[r2SCAN-D4//ωB97X-D3(BJ)] the gas-phase ion-pair formation e⁻ + InH2(NH3) → InH2⁻ + NH3⁺ + e⁻ (remark: not checked against measurements): thermochemical threshold at 0 K = 9.25 eV
[ωB97M-V//ωB97X-D3(BJ)] the gas-phase dissociative electron attachment e⁻ + C2F5COF → CF3CFCFO⁻ + F, parent molecule: pentafluoropropionyl fluoride (remark: not checked against measurements): thermochemical threshold at 0 K = 1.56 eV
[r2SCAN-D4//ωB97X-D3(BJ)] electron-induced fragmentation of a free SiCl2(OSiH3) molecule into SiCl2 + SiH3O⁺ + 2e⁻ with the ion in a rearranged structure (remark: not checked against measurements): thermochemical threshold at 0 K = 10.28 eV
[PBE0-D3(BJ)//ωB97X-D3(BJ)] gas-phase dissociative ionization e⁻ + PhNMe2 → Ph⁺ + NMe2 + 2 e⁻, parent molecule: N,N-dimethylaniline: thermochemical threshold at 0 K = 12.16 eV